Mg₃Sc₄Rh (P4/mmm, No. 123), (110) face, 11.5 Å film
functional: r2SCAN+D3(BJ)-ATM
largest spin moment on one atom: 0.430 μB

cubic BaSnO₃, B_Sn center, 1 in 8
functional: GGA-PBEsol
net spin moment of the cell: 1 μB
largest spin moment on one atom: 0.194 μB

K4Ru2OCl10 (I4/mmm), Te substituting for Cl (1-fold site), 1 in 20
functional: RS-DDH
computed widest gap near the Fermi level: 2.301 eV
computed gap between filled and empty levels: 2.301 eV
net spin moment of the cell: 1 μB
largest spin moment on one atom: 1.169 μB

Cd3HgTe4 (Amm2)
functional: r²SCAN
computed widest gap near the Fermi level: 0.586 eV
computed gap between filled and empty levels: 0.586 eV
measured: Cd0.75Hg0.25Te (alloy, F-43m): optical gap 1.15 eV (film, electrodeposited as x = 0.72, annealed at 300 C with Hg loss, optical absorption)

Nb₅In (P4/mmm, No. 123), (101) face, 9.6 Å film
functional: GGA-PBEsol
work function: 3.65 eV

PbI₂ (P3m1, No. 156), freestanding sheet, 1 layer
functional: LDA
ionization potential: 6.54 eV

Ag₂SnTe₃ (Fdd2, No. 43)
functional: PET-OMat-S (machine-learned potential)
shear modulus (Hill average): 10.56 GPa
Young's modulus (Hill average): 28.77 GPa
Poisson's ratio (Hill average): 0.362
longitudinal speed of sound in a polycrystal: 2.915 km/s
transverse speed of sound in a polycrystal: 1.354 km/s
elastic Debye temperature: 139.5 K

Sc2TeSe (P-6m2), (11-20) surface, 9.7 Å film
functional: HISS
remark: doubtful: it includes the strain energy of another functional's geometry
surface energy: 0.78 J/m²

SiS2 (C2), Al substituting for Si (site 1 of 2), 1 in 16
functional: LDA
computed widest gap near the Fermi level: 2.333 eV
computed gap between filled and empty levels: 0.000 eV

CsCaCO₃F (P6̄2m, No. 189), B_C center (site 2 of 2), 1 in 6
functional: HSE
remark: doubtful: it includes the strain energy of another functional's geometry
substitution energy: 0.27 eV

Au₂Cu₂Sn₃Bi (P3m1, No. 156), (112̄0) face, 10.7 Å film
functional: r2SCAN+SOC
density of states within about 0.2 eV of the Fermi level: 0.427 states/eV per atom

Ta₃AlC₂ MAX phase, Ta-site vanadium (3-fold site), 1 in 24
functional: SOGGA11
remark: doubtful: it includes the strain energy of another functional's geometry
substitution energy: 0.21 eV

GdSeO₃Cl (Pnma, No. 62), P_O center (2-fold site), 1 in 12
functional: HSE
substitution energy: 4.92 eV

Ti₂NbAl₅ (I4/mmm, No. 139)
functional: PET-OMat-S (machine-learned potential)
remark: without LO-TO splitting
top optical phonon: 326 cm⁻¹

Rh₃Co₁₃ (P6̄m2, No. 187)
functional: PBEsol+DMFT
largest lasting moment of a d shell in the paramagnet: 0.799 μB
largest instantaneous moment of a d shell: 1.649 μB

Pt₂ZnGa₂ (P3̄m1, No. 164), Ag_Zn center, 1 in 6
functional: PET-OMAD-S (machine-learned potential)
substitution energy: 1.01 eV